Computed values

GGA-PBEsol gives ZrN (zirconium nitride) (P6_3/mmc) a density of 7.402 g/cm^3, an average nearest-neighbour interatomic distance of 2.278 Å, a cell length a of 3.165 Å, a length of lattice vector c of 5.442 Å and a mean bond length between the Zr site and its 6 nearest neighbours of 2.278 Å. As measured, ZrN (B1, Fm-3m) has a density of 7.3 g/cm³ (X-ray). GGA-PBE predicts that HfZrTiN3 (P3m1) (remark: doubtful: it includes the strain energy of another functional's geometry) has a formation energy per atom of -1.68 eV/atom. GGA-PBE predicts that Ga4Ge3 (gallium germanide) (C2/m) (same cell size and shape as Sn4Ge3) has a mean density of states in a window of roughly ±0.2 eV centred on EF of 0.510 states/eV per atom. GGA-PBEsol predicts that GeSiO4 (Cmmm) has a CBM effective mass of 0.34 m_0.